Simulation summary

crystal	space group	case	method	volume [Å³ per atom]
WMo2S6	Cm	-1.5% biaxial strain in the (001) plane	GFN1-xTB (tight binding)	16.9
Y₄TiMn₃O₁₄	No. 166	-	PBE+U	11.6
ScBN2	P3m1	-	SevenNet-l3i5 (machine-learned potential)	10.1
ScGaAlN3	I4mm	-1.5% uniaxial strain along [110]	MACE-MPA-0 (machine-learned potential)	10.1